{"compound": "Fe3AlTe2", "space_group": "P63/mmc", "method": "GGA-PBEsol", "average volume per atom [Å³ per atom]": 18.6}
{"compound": "wurtzite AlN", "space_group": "P6_3mc", "system": "temperature: 300, grain: 20, mass of: N, mass: 86.6", "method": "Boltzmann equation in r2SCAN+rVV10, with N's mass set to 86.6", "average lattice thermal conductivity at 300 K (BTE, r2SCAN) with the atomic mass of one element changed [W/m-K]": 181.77, "largest eigenvalue of κ_lat (r2SCAN, phonon BTE, T = 300 K, one element's mass altered) [W/m-K]": 183.88, "minimum over directions of the lattice thermal conductivity κl at 300 K from r2SCAN Boltzmann transport with mass substitution on one element [W/m-K]": 177.54, "lattice thermal conductivity anisotropy κ_max/κ_min at 300 K with one element's mass changed (BTE, r2SCAN)": 1.04, "κ_lat (avg., isotopically pure, 300 K, r2SCAN-BTE, mass of one element modified) [W/m-K]": 182.82, "mean relative phonon linewidth at 300 K (BTE, r2SCAN, one element's mass changed) [%]": 0.33}
{"compound": "ScIrTe3", "space_group": "Pca21", "method": "r²SCAN", "incompressibility [GPa]": 68}
{"compound": "In2GeTe4", "space_group": "R-3m", "method": "rVV10", "E_form [eV/atom]": -0.19}
{"compound": "PbP2S6", "space_group": "Fdd2", "method": "r2SCAN+rVV10", "average volume per atom [Å³ per atom]": 24.7}
{"compound": "Ta5AlSb2", "space_group": "I4/mcm", "system": "(211) face", "method": "GGA-PBEsol", "surface energy γ [J/m2]": 1.94}
{"compound": "cubic double perovskite Ba2YNbO6", "system": "gap: HSE06, wavelength: 190, period: 100, width: 30, height: 150", "method": "Meep, on r2SCAN with the gap of HSE06", "wire grid polarizer contrast ratio at 190 nm [dB]": 45.5, "wire-grid transmission for the passed polarisation at 190 nm [%]": 27}
{"compound": "CsNdW2O8", "space_group": "C2/c", "method": "r²SCAN", "phonon thermal conductivity κph in the direction where it is highest, from the Boltzmann equation with r2SCAN at 300 K [W/m-K]": 3.38}
{"compound": "(SF3)(BF4)", "space_group": "I23", "method": "r2SCAN+rVV10", "theoretical E_gap [eV]": 6.32}
{"compound": "CuAsTeSe", "space_group": "Pnma", "system": "temperature: 300", "method": "r2SCAN+rVV10", "phonon thermal conductivity κph in the direction where it is highest, from the Boltzmann equation with r2SCAN at 300 K [W/m-K]": 2.68, "average lattice thermal conductivity κL at 300 K without isotope scattering (Boltzmann transport equation, r2SCAN) [W/m-K]": 2.01, "r2SCAN BTE 4ph share of heat-carrying phonon scattering at T = 300 K [%]": 11.5, "phonon mean-free-path at a normalised accumulated thermal conductivity of 0.5 at 300 K (Peierls–Boltzmann equation, r²SCAN) [nm]": 32.7, "κph,a (300 K, r2SCAN BTE) [W/m-K]": 2.42, "lattice contribution to the thermal conductivity along b at 300 K (Boltzmann transport, r2SCAN meta-GGA) [W/m-K]": 2.68}
{"compound": "PdAuH", "space_group": "R3m", "method": "linear response in r2SCAN", "total EPC strength": 0.32}
{"compound": "Cs2GaO2", "space_group": "Ibam", "system": "wavelength: 555, thickness: 200", "method": "r2SCAN, from the optical spectrum", "plasma frequency of the Drude term [eV]": 1.67}
{"compound": "Cu2In2SnS5", "space_group": "P1", "method": "optB86b-vdW, an upper bound", "energy gain from the polar distortion [meV atom⁻¹]": 12.4, "ferroelectric switching barrier [meV atom⁻¹]": 78.9}
{"compound": "Zn3InPS3", "space_group": "R3m", "method": "r2SCAN+rVV10", "E_form [eV/atom]": -0.76}
{"compound": "CsTlBa2V2O8", "space_group": "P3", "method": "HSE", "theoretical E_gap [eV]": 4.74}
{"compound": "hexagonal Sb2Te", "space_group": "P-3m1", "method": "r2SCAN+D4", "density ρ [g/cm³]": 6.62, "E_hull (compound itself excluded from the hull) [meV atom⁻¹]": 57, "DOS(EF) [per eV per atom]": 0.05}